First-principles data

a substrate-free ZrO2 film 6 cation layers thick, cut parallel to the (101) plane of the tetragonal P42/nmc crystal (indexed on a 3.6 × 3.6 × 5.2 Å cell, with 2 H2O taken up on each face, doped with 1 Sr for Zr and 1 O vacancy per 45 Å² cell, dopants in the outermost cation layer) was studied in LDA on r2SCAN+rVV10 geometries (remark: not checked against measurements), where its solution energy (taking up rock-salt SrO and giving off monoclinic ZrO2) equals -1.675 eV per Sr.